First-principles data

When a Ga atom (bonded to 4 O; 2.57 Å from the defect) at an O vacancy (charge 0; the missing O was bonded to 2 In and 1 Ga; nearest metals In at 1.7 Å, In at 1.7 Å, Ga at 2.6 Å, Ga at 3.1 Å and Ga at 3.3 Å) in amorphous indium gallium oxide with an atomic In:Ga ratio of 2:1 is calculated with r2SCAN (remark: not checked against measurements; a learned potential made the glass; it may ionize in a larger cell; with the core hole its sign may differ), the initial-state Ga 1s binding-energy shift (relative to its element's mean in the defect-free film) is -0.46 eV and the initial-state Ga 1s binding-energy shift (relative to the same atom without the defect) is -0.18 eV.
When a Ga atom (bonded to 5 O; 3.51 Å from the defect) at an O vacancy holding two H (charge 0; as two H on metals; the missing O was bonded to 3 In and 1 Zn; nearest metals In at 2.1 Å, In at 2.3 Å, Zn at 2.3 Å, In at 2.4 Å and Zn at 2.9 Å) in amorphous InGaZnO$_4$ is calculated with r2SCAN (remark: not checked against measurements; a learned potential made the glass; includes a lasting rearrangement of the glass; with the core hole its sign may differ), the initial-state Ga 1s binding-energy shift (relative to its element's mean in the defect-free film) is -0.14 eV and the initial-state Ga 1s binding-energy shift (relative to the same atom without the defect) is -0.05 eV.
When a Ga atom (bonded to 4 O; 3.50 Å from the defect) at an O vacancy holding one H (charge -1; as H on metal; the missing O was bonded to 3 Ga; nearest metals Ga at 1.6 Å, Ga at 1.9 Å, Ga at 2.4 Å, Ga at 3.2 Å and Ga at 3.5 Å) in amorphous Ga2O3 is calculated with r2SCAN (remark: not checked against measurements; a learned potential made the glass; metals trap two of the electrons, and in HSE06 such forms are almost never as stable as charge +1; without the cell's charged background, about 0.2 eV higher per unit of positive charge; with the core hole its sign may differ), the initial-state Ga 1s binding-energy shift (relative to its element's mean in the defect-free film) is -0.41 eV and the initial-state Ga 1s binding-energy shift (relative to the same atom without the defect) is -0.09 eV.
We ran r2SCAN on a Ga atom (bonded to 4 O; to 5 O without the defect; 2.22 Å from the defect) at an O vacancy holding one H (charge +1; as H on metal; the missing O was bonded to 3 Ga; nearest metals Ga at 2.0 Å, Ga at 2.2 Å, Ga at 2.7 Å, Ga at 3.0 Å and Ga at 3.3 Å) in amorphous indium gallium oxide with an atomic In:Ga ratio of 1:5 (remark: not checked against measurements; a learned potential made the glass; includes a lasting rearrangement of the glass; without the cell's charged background, about 0.2 eV higher per unit of positive charge; with the core hole its sign may differ) and found that its initial-state Ga 1s binding-energy shift (relative to its element's mean in the defect-free film) is 0.54 eV and its initial-state Ga 1s binding-energy shift (relative to the same atom without the defect) is 0.49 eV.
We ran r2SCAN on a Ga atom (bonded to 4 O; 3.38 Å from the defect) at an O vacancy (charge +2; the missing O was bonded to 2 Ga and 2 Zn; nearest metals Ga at 1.8 Å, Zn at 2.3 Å, Zn at 2.6 Å, Ga at 2.6 Å and Zn at 3.0 Å) in amorphous gallium zinc oxide with an atomic Ga:Zn ratio of 2:1 (remark: not checked against measurements; a learned potential made the glass; includes a lasting rearrangement of the glass; without the cell's charged background, about 0.2 eV higher per unit of positive charge; with the core hole its sign may differ) and found that its initial-state Ga 1s binding-energy shift (relative to its element's mean in the defect-free film) is 0.39 eV and its initial-state Ga 1s binding-energy shift (relative to the same atom without the defect) is 0.14 eV.
We ran r2SCAN on a Ga atom (bonded to 4 O; 3.00 Å from the defect) at an O vacancy holding one H (charge -1; as H on metal; the missing O was bonded to 3 In and 1 Ga; nearest metals In at 1.8 Å, In at 2.4 Å, Ga at 2.6 Å, In at 3.5 Å and In at 3.6 Å) in non-crystalline In–Ga–Zn oxide with [In]:[Ga]:[Zn] = 2:1:1 (remark: not checked against measurements; a learned potential made the glass; it may ionize in a larger cell; metals trap two of the electrons, and in HSE06 such forms are almost never as stable as charge +1; includes a lasting rearrangement of the glass; without the cell's charged background, about 0.2 eV higher per unit of positive charge; with the core hole its sign may differ) and found that its initial-state Ga 1s binding-energy shift (relative to its element's mean in the defect-free film) is 0.34 eV and its initial-state Ga 1s binding-energy shift (relative to the same atom without the defect) is 0.10 eV.
We ran r2SCAN on a Ga atom (bonded to 4 O; 3.90 Å from the defect) at interstitial H (charge -1; as a hydroxyl; nearest metals Zn at 2.4 Å, Zn at 2.5 Å, In at 2.7 Å, Zn at 2.8 Å and Zn at 3.3 Å) in non-crystalline In–Ga–Zn oxide with [In]:[Ga]:[Zn] = 1:1:2 (remark: not checked against measurements; a learned potential made the glass; metals trap two of the electrons, and in HSE06 such forms are almost never as stable as charge +1; includes a lasting rearrangement of the glass; without the cell's charged background, about 0.2 eV higher per unit of positive charge; with the core hole its sign may differ) and found that its initial-state Ga 1s binding-energy shift (relative to its element's mean in the defect-free film) is -0.03 eV and its initial-state Ga 1s binding-energy shift (relative to the same atom without the defect) is 0.09 eV.
When a Ga atom (bonded to 5 O; 3.34 Å from the defect) at interstitial H (charge -1; as H on metal; nearest metals In at 1.8 Å, In at 2.1 Å, Ga at 3.3 Å, Zn at 3.4 Å and In at 3.6 Å) in amorphous In-Ga-Zn oxide (In:Ga:Zn = 2:2:1) is calculated with r2SCAN (remark: not checked against measurements; a learned potential made the glass; usually not the lowest form at this charge; without the cell's charged background, about 0.2 eV higher per unit of positive charge; with the core hole its sign may differ), the initial-state Ga 1s binding-energy shift (relative to its element's mean in the defect-free film) is -0.33 eV and the initial-state Ga 1s binding-energy shift (relative to the same atom without the defect) is -0.35 eV.
We ran r2SCAN on a Ga atom (bonded to 5 O; 3.56 Å from the defect) at an O vacancy holding one H (charge +1; as H on metal; the missing O was bonded to 1 In and 2 Ga; nearest metals Ga at 1.8 Å, In at 2.2 Å, Ga at 2.9 Å, Ga at 3.4 Å and Ga at 3.6 Å) in non-crystalline In–Ga–Zn oxide with [In]:[Ga]:[Zn] = 2:3:1 (remark: not checked against measurements; a learned potential made the glass; includes a lasting rearrangement of the glass; without the cell's charged background, about 0.2 eV higher per unit of positive charge; with the core hole its sign may differ) and found that its initial-state Ga 1s binding-energy shift (relative to its element's mean in the defect-free film) is -0.17 eV and its initial-state Ga 1s binding-energy shift (relative to the same atom without the defect) is -0.15 eV.
When a Ga atom (bonded to 4 O; to 5 O without the defect; 2.21 Å from the defect) at an O vacancy (charge +2; the missing O was bonded to 1 In, 2 Ga and 1 Zn; nearest metals In at 2.2 Å, Ga at 2.2 Å, Ga at 2.4 Å, Zn at 3.1 Å and Ga at 3.2 Å) in non-crystalline In–Ga–Zn oxide with [In]:[Ga]:[Zn] = 4:2:3 is calculated with r2SCAN (remark: not checked against measurements; a learned potential made the glass; the structure isn't a minimum in HSE06; without the cell's charged background, about 0.2 eV higher per unit of positive charge; with the core hole its sign may differ), the initial-state Ga 1s binding-energy shift (relative to its element's mean in the defect-free film) is -0.18 eV and the initial-state Ga 1s binding-energy shift (relative to the same atom without the defect) is 0.08 eV.
We ran r2SCAN on a Ga atom (neighbours O at 1.79, 1.83, 1.88 and 1.90 Å; nearest metal Ga at 2.91 Å; 2.97 Å from the defect) at interstitial H (charge +1; as a hydroxyl; nearest metals Ga at 2.4 Å, Ga at 2.6 Å, In at 2.6 Å, Ga at 2.8 Å and Ga at 2.9 Å) in non-crystalline In–Ga–Zn oxide with [In]:[Ga]:[Zn] = 1:4:1 (remark: not checked against measurements; a learned potential made the glass; includes a lasting rearrangement of the glass; without the cell's charged background, about 0.2 eV higher per unit of positive charge; with the core hole its sign may differ) and found that its initial-state Ga 1s binding-energy shift (relative to its element's mean in the defect-free film) is 0.42 eV and its initial-state Ga 1s binding-energy shift (relative to the same atom without the defect) is 0.31 eV.
When a Ga atom (bonded to 4 O; to 5 O without the defect; 2.31 Å from the defect) at an O vacancy holding one H (charge +1; as H on metal; the missing O was bonded to 2 Ga and 1 Zn; nearest metals Ga at 1.8 Å, Zn at 2.3 Å, Ga at 2.3 Å, Zn at 3.1 Å and Ga at 3.1 Å) in non-crystalline In–Ga–Zn oxide with [In]:[Ga]:[Zn] = 1:3:6 is calculated with r2SCAN (remark: not checked against measurements; a learned potential made the glass; without the cell's charged background, about 0.2 eV higher per unit of positive charge; with the core hole its sign may differ), the initial-state Ga 1s binding-energy shift (relative to its element's mean in the defect-free film) is 0.29 eV and the initial-state Ga 1s binding-energy shift (relative to the same atom without the defect) is 0.33 eV.